{"compound": "clean ruthenium (0001) surface", "system": "reaction HfCp(NMe2)3 → C11H22HfN3* + H* (by C-H scission; HfCp(NMe2)3 = (cyclopentadienyl)tris(dimethylamido)hafnium) at a full inhibitor layer of N,N-dimethylaniline (bound by PhNMe2 → C8H10N* + ½ H2; 1.9 per nm²), less one molecule per cell,, 1.57 nm² cell, gas at 10 Pa", "method": "transition-state theory on optB88-vdW//r²SCAN+rVV10", "remark": "not checked against measurements; with estimated vibrations", "Arrhenius activation energy of the reaction from the adsorbed state at 250 °C [eV]": 0.09, "decadic logarithm of the rate coefficient in s⁻¹ for reaction out of the adsorbed state at 250 °C": 7.5, "log10 of the back-reaction rate constant in s⁻¹ at 250 °C": 5.8, "log10 of the reaction probability per surface collision at 250 °C": 0.0}
{"compound": "cyclo[CH(SiCl2)CHCHCHCH](ad) → C5H5(ad) + SiCl2(ad) on MoSi2(112) (tetragonal, Si-terminated, C5H5 = cyclopentadienyl)", "method": "r²SCAN+rVV10//rev-vdW-DF2", "remark": "the same calculation in rev-vdW-DF2 missed its lab check; the surface itself rearranges", "activation energy from the adsorbed reactant [eV]": 1.35}
{"compound": "amorphous InGaZnO4 of low density (5.53 g/cm³)", "system": "O atom (bonded to 2 Ga and 1 Zn at 1.82 to 1.96 Å), defect-free, quenched sample 5", "method": "HSE06 on r²SCAN geometries", "remark": "such values missed their lab check; a learned potential made the glass", "C_Q(¹⁷O) [MHz]": 5.28}
{"compound": "α-quartz O2Si", "space_group": "P3221, No. 154", "system": "defect pair of a F substitutional on O and a vacancy on the Si sublattice, in its lowest form at each charge", "method": "HSE06", "remark": "depends on the cell's size; not checked against measurements", "ΔEf (q = -1, EF = E_VBM) at a hydrostatic volume change ΔV/V0 = -1.5% [meV]": -7, "ΔEf (q = -1, EF = E_VBM) at a hydrostatic volume change ΔV/V0 = +1.5% [meV]": 3, "strain-induced shift in formation energy under -2% in-plane biaxial strain on (001), q = -1, EF = E_VBM [meV]": 115, "E_form(ε = -1%) − E_form(ε = 0), uniaxial σ ∥ [100], q = -1, EF = EV, lowest-energy orientation [meV]": 9, "E_form(ε = +1%) − E_form(ε = 0), uniaxial σ ∥ [100], q = -1, EF = EV, lowest-energy orientation [meV]": -94}